At the r2SCAN level, an O vacancy near the interface of SiO2 on Si(001) (model 3) (5.7 Å into the amorphous SiO2 from interface 1, total charge 0, reaction: Si-Si + NH3 → Si-NH2 + H-Si) (remark: one path at one site in one model; an end point may not be fully relaxed; may include a change elsewhere in the stack; more than one step, with one saddle converged; not checked against measurements) shows an energy at the top of the minimum-energy path relative to the unreacted neutral site and isolated NH₃ of 0.73 eV. At the HSE06 level, a regular Si-O bond near the interface of orthorhombic Hf0.5Zr0.5O2(100) on amorphous SiO2 (0.6 Å into the amorphous SiO2 from interface 1, total charge 0, reaction: among the atoms of Si-O + NH3, a step that breaks Hf-O, Hf-O and N-H and forms Hf-O and O-H) (remark: one path at one site in one model; a more direct path may be much lower; not checked against measurements) shows an energy at the top of the minimum-energy path relative to the unreacted neutral site and isolated NH₃ of 1.33 eV.